hydroxylated m-HfO2(001) at a bridging OH coverage of 7.6 nm⁻², surface Hf atom (bonded to 6 O, and to O of the adsorbate; 1.1 Å below the adsorbate-free surface's top heavy atom) beside reacted HCOOH (split into CHO2 (on Hf) and H (on O)), areal coverage of 0.95 per square nanometer by r²SCAN ΔSCF on r²SCAN+rVV10 geometries (remark: its lab check passed, but had no case like this; its calibration, in a metal, may not carry over; other products may be lower; less sure for a transition metal in a compound) → binding energy Eb of the hafnium 4f7/2 level with respect to the vacuum level of the surface without adsorbates (calibrated to one measured line) 21.81 eV